Calculated properties

An F atom (bonded to Al of the surface) of intact adsorbed SF4 on clean α-Al$_2$O$_3$(0001) (surface concentration Γ = 0.73 nm⁻²) was studied in HSE06 ΔSCF on r2SCAN+rVV10 geometries (remark: not checked against measurements; partly dissociated, with a bond stretched by over 18%; at best metastable, as a reacted form is lower; less sure, as electrons probably drifted into a level that the hole pulls down), where its F 1s core-electron binding energy shift (ΔCEBE) from F attached to S by a bond of 1.66 Å in gaseous SF$_4$ equals -1.95 eV.

Within HSE06//r2SCAN+rVV10, the clean InP(110) surface after uptake of 5.4 Br atoms/nm² (surface area of 1.47 nm² per cell) (remark: a rebuilt layer, which a real surface needn't reach; r2SCAN+rVV10 missed its lab check on level shifts) is found to have a valence band maximum of the slab's upper half relative to vacuum of -7.00 eV and an E$_{LUMO}$ − E$_{vac}$ for the upper half of the slab of -5.14 eV.

gaseous CHClI2 (name: chlorodiiodomethane) was studied in G0W0@ωB97X-D3(BJ)//ωB97X-D3(BJ) (remark: not checked against measurements), where its vertical ionization energy from occupied level 10 (counted from the HOMO, degenerate levels as one) equals 21.8 eV, its vertical ionization energy from occupied level 11 (counted from the HOMO, degenerate levels as one) equals 23.5 eV and its vertical ionization energy from occupied level 12 (counted from the HOMO, degenerate levels as one) equals 27.2 eV.

An ordered monolayer of the thiol C11H22S (R-SH → RS* + H*, R = undec-10-enyl, H* on a surface anion) on rutile TiO$_2$, clean (110) surface (coverage 5.23 molecules nm⁻², 2 per surface cell) was studied in rev-vdW-DF2 (remark: not checked against measurements; sensitive to the slab's thickness; not every molecule is bonded to the surface; protons moved, so the layer isn't quite the equation's product), where its monolayer formation energy per molecule from the uncoated substrate and the vapor (negative values favorable) equals -1.41 eV and its areal reaction energy ΔE/A (uncoated surface and gas as reference, ΔE < 0 favorable) equals -7.4 eV/nm².

N at the coincidence interface of Cu(001) with TiN(001) (most stable site, one solute atom per 0.83 nm², matched at 13:9 surface cells, rotated by 33.7°, TiN strained by 1.5% and 1.5%) was studied in r2SCAN (remark: an idealized interface, with no sites tried inside the TiN), where its shortest N–Ti interatomic distance involving the solute equals 1.90 Å, its shortest N–Cu interatomic distance involving the solute equals 1.97 Å, its net atomic charge of the N solute (Bader) equals -1.39 e and its V$_{Voronoi}$ of the N solute equals 8.1 Å³.

Substitutional Zr on the Ga site in gallium arsenide (GaAs) (charge 0, spin 1/2, about D2 symmetry, nucleus: Ga with 4 As at 2.44 to 2.45 Å, 8.04 Å from the atom with the most spin, mean of 4 alike) was studied in HSE06 (remark: the isotropic part lacks core polarization), where its principal value of A(⁶⁹Ga) closest to zero equals 5.42 MHz, its ⁶⁹Ga principal hyperfine coupling constant (second largest in magnitude) equals 5.48 MHz and its ⁶⁹Ga principal hyperfine coupling constant (largest in magnitude) equals 6.14 MHz.

Ni_i at the Ga-terminated core of the Lomer dislocation in gallium phosphide (GaP) (No. 216) (Burgers vector 1/2⟨110⟩, line along ⟨110⟩, glide plane (001), core structure: 5/7 ring, one defect per 15.4 Å of line) was studied in r2SCAN (remark: this method missed its lab check in Si; includes the potential of a charged line, which depends on the cell; the crystal between the cell's cores is strongly sheared), where its E$_b$ to the dislocation (E$_b$ > 0 attractive), E$_F$ − E$_{VBM}$ = 0.34 eV equals 0.80 eV and its E$_b$ to the dislocation (E$_b$ > 0 attractive), E$_F$ − E$_{VBM}$ = 1.14 eV equals 0.70 eV.

Within a mean-field microkinetic model on r2SCAN+rVV10//rev-vdW-DF2 (worse than guessing on published processes), ABC-type thermal ALD of Ni on Ni(111) (A = Ni(CH$_2$CHCH$_2$)$_2$, B = O$_2$, C = CH$_3$OH) (doses: 10 Pa for 2 s then 100 Pa for 10 s then 100 Pa for 10 s, with 5 s purges) (remark: this model missed its lab check; the model has no sink for the precursor's carbon, so any that stays limits growth; no sign that the precursor is stable; saturation is unsure, as dense layers rebuild the surface) is found to have an ALD process window, max. temperature (50–400 °C scanned) of 325 °C.

one Br atom on free-standing pristine monolayer 1H-MoS2 (where it lands) was studied in r2SCAN+rVV10 (remark: within the noise), where its 2nd highest harmonic wavenumber of the guest with the sheet frozen equals 23 cm⁻¹ and its fixed-sheet ν̃_harm of the 3rd highest guest mode equals 2 cm⁻¹.

Cd-substituted InSb (F-43m, 6.25% Cd occupancy on the In site, 9.0×10²⁰ cm⁻³) (neutral dopants in a periodic supercell, lattice constants fixed at the undoped r2SCAN+rVV10 values, without SOC) was studied in TASK on r2SCAN geometries (remark: the same calculation in HSE06 missed its lab check), where its increase in the optical gap ΔE$_g$,opt equals 0.638 eV, its hole Drude effective mass equals 0.389 m_e and its ħω_p equals 1.79 eV.

A complex of Si on the Hf site and H in an interstitial position in hafnon (hafnium silicate) (charge 0, spin 1/2, about C1 symmetry, nucleus: O with 2 Si at 1.66 to 1.70 Å and 1 Hf at 2.35 Å, 1.7 Å from the atom with the most spin) was studied in r2SCAN on HSE06 geometries (remark: this charge is never the stable one), where its ¹⁷O nuclear quadrupole coupling e²Qq/h equals -4.79 MHz and its Voronoi spin population of the atom equals 0.047 electrons.

Within r2SCAN+rVV10 on r2SCAN geometries, an excess Co atom in non-crystalline Y$_2$O$_3$ (q = 0, ensemble mean over amorphous models, lowest-energy site in each) (remark: not checked against measurements; a learned potential made the glass; the glass settled further in some cells) is found to have a solution energy relative to bulk Co of 1.66 eV and a solution energy relative to a free cobalt atom of -3.23 eV.

Within r2SCAN, a Ga atom (bonded to 4 O; 3.82 Å from the defect) at an O vacancy holding one H (charge +1; as H on metal; the missing O was bonded to 1 In and 2 Ga; nearest metals Ga at 1.8 Å, In at 1.9 Å, Ga at 2.8 Å, Ga at 3.3 Å and Ga at 3.4 Å) in amorphous In-Ga-Zn oxide (In:Ga:Zn = 2:3:1) (remark: not checked against measurements; a learned potential made the glass; without the cell's charged background, about 0.2 eV higher per unit of positive charge; with the core hole its sign may differ) is found to have an initial-state chemical shift of the Ga 1s binding energy from its mean in the defect-free film of -0.39 eV and a Ga 1s binding energy shift in the initial-state approximation, relative to the same atom without the defect of 0.00 eV.

H$_2$O adsorbed on (10$\bar{1}$5)-oriented ruthenium after prior adsorption of 1.8 C₅H₅ groups per nm² (in-plane cell area 1.69 nm²) was studied in rev-vdW-DF2, where its net atoms-in-molecules (AIM) charge of the adsorbate equals -0.03 e, its ΔΦ$_{ads}$ equals 0.03 eV and its maximum harmonic vibrational wavenumber of the adsorbate equals 3450 cm⁻¹.

Y replacing B at the coherent twin interface with (111) twin plane in boron arsenide (BAs) (No. 216) (rotational twin, q = 0, referenced to the corresponding bulk site) was studied in PBEsol on rescaled r2SCAN geometries (VASP) (remark: not checked against measurements), where its relative defect energy ΔE at a hexagonal (h) site 1.1 Å from the fault mid-plane towards the anion-polar face equals 0.048 eV and its site energy at 1.7 Å from the fault center toward the cation face (cubic stacking) equals -0.200 eV.

Within B3LYP-D4/C-PCM with 12 explicit outer waters, aqueous [Ti(C2O4)3]²⁻ (octahedral, singlet, ligand bound by 6 carboxyl O; ligand, in any protonation state: oxalate) is found to have a mean Ti–O_carboxyl distance of 1.968 Å, a H-bond count with outer waters (solute as donor) of 0.00 and a number of HOH···solute hydrogen bonds from the outer waters of 8.